Computed values

At the HISS level, a (110)-oriented surface of Ag₄LaBa₃ (P4/mmm) (5.6 Å film) (remark: doubtful: it includes the strain energy of another functional's geometry) shows a surface energy per unit area of 0.44 J m⁻². At the r²SCAN level, the (100) surface of MnFeSn4 (I422) (6.5 Å film) (remark: doubtful: it includes the strain energy of another functional's geometry) shows a surface energy per unit area of 0.86 J m⁻². According to GGA-PBEsol, a (112̄0)-oriented surface of CuPd₆Ba₂P (R3̄m) (13.6 Å film) has a surface energy per unit area of 1.07 J m⁻². According to HSE, the (001) surface of MgY2S3 (I4/mmm) (8.2 Å film) (remark: doubtful: it includes the strain energy of another functional's geometry) has a surface energy per unit area of 0.95 J m⁻². At the HSE level, a (010)-oriented surface of ZnPtSr₂ (P2₁/m) (8.8 Å film) (remark: doubtful: it includes the strain energy of another functional's geometry) shows a surface energy per unit area of 0.59 J m⁻². According to MS1, the (001) surface of ZnVO3 (P-1) (15.0 Å film) (remark: doubtful: it includes the strain energy of another functional's geometry) has a surface energy per unit area of 0.51 J m⁻². At the LDA level, a (101)-oriented surface of Al₄Ti₂Hf (I4/mmm) (4.1 Å film) (remark: doubtful: it includes the strain energy of another functional's geometry) shows a surface energy per unit area of 1.96 J m⁻². According to r²SCAN+rVV10, a (0001)-oriented surface of Al₄CoIr₂ (R3̄m) (6.6 Å film) has a surface energy per unit area of 1.88 J m⁻². According to LDA, a (100)-oriented surface of AgBS₂ (P2₁) (13.0 Å film) (remark: doubtful: it includes the strain energy of another functional's geometry) has a surface energy per unit area of 0.24 J m⁻². According to vdW-DF3-opt2, a (010)-oriented surface of Sc₅S₆ (C2/m) (16.3 Å film) (remark: doubtful: it includes the strain energy of another functional's geometry) has a surface energy per unit area of 1.66 J m⁻². According to LAK, a (110)-oriented surface of BeSiSb₂ (I4̄2d) (8.2 Å film) (remark: doubtful: it includes the strain energy of another functional's geometry) has a surface energy per unit area of 0.83 J m⁻². According to HSE, the (100) surface of Sc5GeTe4 (I4/m) (9.1 Å film) (remark: doubtful: it includes the strain energy of another functional's geometry) has a surface energy per unit area of 0.81 J m⁻². According to HSE, a (112̄0)-oriented surface of CuCo₅ (P6̄m2) (3.7 Å film) (remark: doubtful: it includes the strain energy of another functional's geometry) has a surface energy per unit area of 1.57 J m⁻². According to HISS+SOC, a (010)-oriented surface of Au₃Sb₂ (Pbam) (4.2 Å film) (remark: doubtful: it includes the strain energy of another functional's geometry) has a surface energy per unit area of 0.35 J m⁻². At the HISS level, a (110)-oriented surface of In₂Mg₄N (I4₁/amd) (6.2 Å film) (remark: doubtful: it includes the strain energy of another functional's geometry) shows a surface energy per unit area of 1.02 J m⁻². According to r²SCAN, a (001)-oriented surface of VTi₄N₄ (I4/m) (6.3 Å film) has a surface energy per unit area of 1.59 J m⁻².